DFT results

Sc3Si5 on CdSe(0001) by r2SCAN with HSE06 band edges (remark: this method failed a lab check: a barrier's change between two contacts on one III–V crystal; this method failed a lab check: a barrier's change between two nitrides or other such compounds on Si or Ge) -> electron barrier -0.42 eV, hole barrier 1.83 eV
Pnma PtSi(101) on R-3m Ba2NF(0001) by r2SCAN+rVV10 (remark: this method failed a lab check: work of separation) -> work of separation 0.96 J/m²
Tb/AlP (001) stack by r2SCAN with HSE06 band edges (remark: this method failed a lab check: a barrier's change between two contacts on one III–V crystal; this method failed a lab check: a barrier's change between two nitrides or other such compounds on Si or Ge; 4f levels left out) -> electron barrier 0.18 eV, hole barrier 2.08 eV
cubic Ge (100)/tetragonal ZnSnP₂ (100) heterojunction, lattice match 2 by HSE06 (remark: this method missed its lab check) -> valence offset (film less substrate) 0.75 eV, conduction offset (film less substrate) -0.26 eV
cubic ScPt (110)/cubic ScPt₃ (110) by r2SCAN+rVV10 -> work of separation 4.05 J/m², shortest distance across 2.52 Å, contact potential -1.11 eV
monoclinic Y₂SiO₅ (201̄)/cubic CoSi₂ (111) by r2SCAN+rVV10 (remark: this method missed its lab check) -> static permittivity of the film along the normal 10.6
tetragonal CuAl₂ (101)/cubic Ca₃SnO (100) interface by r2SCAN+rVV10 with HSE06 band edges (remark: this method failed a lab check: a barrier's change between two metals on one substrate) -> electron barrier 0.66 eV, hole barrier -0.42 eV
FeB4 on BAs(001) by r2SCAN -> interface energy 1.82 J/m²
CuZn (110)/MoB₂ (011̄2) by r2SCAN+rVV10 -> work of separation 2.93 J/m², work of adhesion (at most twice the metal's surface energy) 2.93 J/m², contact angle 35 degrees, spacing 1.85 Å
amorphous-SiO₂/mostly crystalline HfO₂ interface with an oxide layer of Li and Na in a 75:25 ratio by r2SCAN with HSE06's opening (remark: a learned potential made the glass) -> calculated slab gap 4.939 eV
cubic TaC (100)/cubic TmAu (100) by r2SCAN+rVV10 -> work of separation 2.81 J/m², shortest distance across 2.46 Å, contact potential -0.07 eV
orthorhombic CaZrO₃ (100)/cubic FeCo (110) by r2SCAN+rVV10 (remark: this method missed its lab check) -> electronic permittivity of the film along the normal 4.32